## AlN(10-10), with one NH2 on each top Al and one H on each top N, band of the Al-N stretch of NH2 bonded to Al (the higher in wavenumber of 2 such; one mode per cell) at the reacting site before the step N-H* + HfCl4 → N-HfCl3* + HCl, 0.9 nm² cell
HSE06-D3(BJ) results
mean bond distance of the stretching bonds: 1.828 Å

## low quartz (silicon dioxide), Zr_{Si}-Ga_{Si}, net spin 1 μB at charge 0 and 0 μB at charge -1
DFT-HSE06 results
remark: the pair isn't bound at some charges; such energies were too low in their lab check
vertical PL energy, conduction band electron captured by the defect at q = 0: 4.53 eV
vertical electron photoionization energy of the defect in charge state -1: 7.31 eV
Eem for hole capture at q = -1 (vertical, if radiative): 0.51 eV
vertical hole photoionization energy of the defect in charge state 0: 3.30 eV

## hydroxylated α-Al2O3(0001), with 15.3 bridging OH per nm², surface O atom (bonded to Al, and to W of the adsorbate; 0.7 Å above the adsorbate-free surface's top heavy atom) beside the adsorbed product of the step O-H* + WCl5 → O-WCl4* + HCl, coverage 0.73 per nm²
r2SCAN on r2SCAN+rVV10 geometries results
remark: the product may have lower forms
ground-state q_Bader(O): -1.01 e
QTAIM charge of O in the presence of the core hole, including the hole's charge: -0.66 e

## bare monoclinic ZrO2(-111), surface Zr atom (bonded to 6 O, and to N of the adsorbate; 0.9 Å below the adsorbate-free surface's top heavy atom) beside intact adsorbed trisilylamine, coverage 0.75 per nm²
r2SCAN ΔSCF on r2SCAN+rVV10 geometries results
remark: its lab check passed, but had no case like this; at best metastable, as a reacted form is lower; less sure for a transition metal in a compound
Zr 3d5/2 binding energy shift relative to the substrate peak: -0.07 eV
Zr 3d5/2 CLS in the initial-state approximation, relative to the substrate peak: -0.07 eV
final-state relaxation term in BE(Zr 3d5/2) − BE(substrate Zr 3d5/2): 0.00 eV